Task: estimate the hybrid DFT (HSE06) result for Y on Zr's site next to interstitial H in HfZrO4 (Pc) (polar orthorhombic phase, Hf and Zr in alternate (001) planes, charge +1, spin 1/2, about C1 symmetry, nucleus: Zr with 7 O at 2.07 to 2.20 Å and 1 H at 2.43 Å, 3.2 Å from the atom with the most spin) (remark: a lower, rearranged state exists).
Answer: quadrupolar coupling constant of ⁹¹Zr 11.4 MHz, η$_{EFG}$ 0.12, spin-up minus spin-down electron count in the atom's Voronoi cell -0.005 electrons, atomic s spin population ρ$_s$ (PAW sphere) -0.001 electrons and integrated d spin density inside the atomic PAW sphere -0.004 electrons

Task: estimate the r²SCAN on HSE06 geometries result for the $\mathrm{F_{i}}$–$\mathrm{N_{O}}$ complex in monoclinic zirconium oxide (charge -1, spin 1/2, on the O site with 3 Zr at a mean 2.09 Å, about C1 symmetry, nucleus: Zr with 6 O at 2.07 to 2.35 Å, 1 N at 2.13 Å and 1 F at 2.54 Å, 2.13 Å from the atom with the most spin) (remark: this charge is never the stable one).
Answer: quadrupolar coupling constant of ⁹¹Zr -49.0 MHz and spin-up minus spin-down electron count in the atom's Voronoi cell -0.004 electrons